Computed values

* Al3RhRu2 (space group P4/mmm): RPA@r2SCAN (remark: doubtful: it includes the strain energy of another functional's geometry) formation energy -0.81 eV/atom
* CuInSiTe4 (space group I-4): MS0 electron effective mass 0.23 m_e
* BaCaPH (space group P63mc): r²SCAN electron effective mass 1.16 m_e
* epsilon-InSe, +1.5% uniaxial deformation along [11-20], cell otherwise fixed: r2SCAN+D3(BJ) energy relative to the unstrained cell 1.414 meV/atom, uniaxial stress, positive in tension 1.014 GPa
* ZnSiN2 (space group R-3m): PET-OMat-S (machine-learned potential) shear modulus (Hill average) 77.85 GPa, Young's modulus (Hill average) 209.0 GPa, elastic constant C11 483.5 GPa, elastic constant C12 140.1 GPa, elastic constant C13 98.17 GPa, elastic constant C33 369.7 GPa
* YLaO3 (space group P21/m): PBEsol static dielectric constant 12.7 [observed: YLaO3 (Pnma): static permittivity 29 (film, La2O3 and Y2O3 combined 1:1)]
* zinc-blende CdS: HSE06 calculated smallest direct gap 2.134 eV [observed: band gap 2.4 eV (sphalerite)]
* In2Ir (space group Fm-3m): PBEsol density of states within about 0.2 eV of the Fermi level 0.487 states/eV per atom, mean Fermi velocity 8.302 10⁵ m/s, shear modulus (Hill average) 35.46 GPa, Young's modulus (Hill average) 96.98 GPa, elastic constant C11 166.9 GPa, elastic constant C12 99.62 GPa
* Ti2HfSiC4 (space group P3m1), under biaxial strain of +0.8% in the (0001) plane: PBEsol (remark: doubtful) mean electronic relative permittivity 18.18, long-wavelength refractive index (mean over directions) 4.264
* Ni2B (space group P-62m): HSE06 density of states within about 0.2 eV of the Fermi level 0.398 states/eV per atom
* PtLi2S2 (space group Cmc21): r²SCAN lowest optical phonon at the zone centre (negative if imaginary) 11.43 cm⁻¹, mean electronic relative permittivity 7.303, long-wavelength refractive index (mean over directions) 2.702
* InScN2 (space group R-3m): BLYP volume 12.6 Å³/atom
* MoW4 (space group Fmmm), uniaxial [010] strain of +1.6%: r²SCAN longest distance from Mo to its first shell of neighbours 2.768 Å, mean transverse strain -0.443 %
* CaSrLi2Sb2 (space group P-3m1): PET-MAD-S 1.6 (machine-learned potential) bulk modulus 36 GPa
* ScBSe3 (space group R-3c): LDA electron effective mass 0.69 m_e
* Co2Mo (space group Cmcm), at 10 gigapascals: MACE-MPA-0 (machine-learned potential) lowest optical phonon at the zone centre (negative if imaginary) 104.9 cm⁻¹
* Al2GaInSb4 (space group P-42m): PET-OMat-S+D3(BJ) (machine-learned potential) volume 30.4 Å³/atom
* O3-ScNaO2 (space group R-3m): PET-OMAD-S (machine-learned potential) (remark: without LO-TO splitting) highest zone-center phonon 520 cm-1
* PtTa (space group Pmma), uniaxial [001] strain of +2%: PBEsol (remark: without LO-TO splitting) highest zone-center phonon 183 cm-1
* ScBa2AsS3O3 (space group Fmm2): SCAN calculated band gap 1.45 eV
* Ni2FeS4 (space group C2/m): optB86b-vdW magnetic moment 0.29 μB/atom
* MgYIr2Ga2 (space group P-3m1): MACE-MPA-0 (machine-learned potential) formation energy -0.66 eV/atom
* MgCd4Se5 (space group I-4m2): r²SCAN lowest optical phonon at the zone centre (negative if imaginary) 35.51 cm⁻¹, mean electronic relative permittivity 5.940, long-wavelength refractive index (mean over directions) 2.437
* CuScSe2 (space group P-421m), lattice fixed to that of ScCuS2: evGW0@r2SCAN calculated band gap 1.70 eV